Crystal & Symmetry & Theory & Bulk modulus B [GPa] \\
\hline
CsYNiF$_6$ & F$\bar{4}$3m & r2SCAN+U & 79 \\
NaBa$_2$Ag$_6$ & P6/mmm & r²SCAN & 39 \\
HfNbGe & I4/mmm & r²SCAN & 157 \\
KNb$_4$O$_5$F & P4/mmm & r²SCAN & 161 \\
Nd3Pt3Bi4 & I-43d & r²SCAN & 82 \\
Re3Pt & P63/mmc & r²SCAN & 354 \\
Hf$_2$Ta$_3$C$_3$N$_2$ & I4/mmm & r²SCAN & 303 \\
Ba2Bi2O2Te3 & C2/m & r2SCAN+rVV10 & 37 \\